4H-SiC:In (P63mc, [In] = 1.0×10²¹ cm⁻³, 2.08% of Si sites), periodically repeated neutral dopants, h site coordinated by 4 C, r2SCAN lattice constants of the pristine host, site symmetry 3m, no SOC | HSE06 on r²SCAN geometries (remark: not checked against measurements; another form is close in energy, and other methods may prefer it; unreliable, as the coarse k-mesh may polarize the carriers falsely; its carriers are neither clearly free nor bound) | Ec(minority spin) − Ec(majority spin) 0.006 eV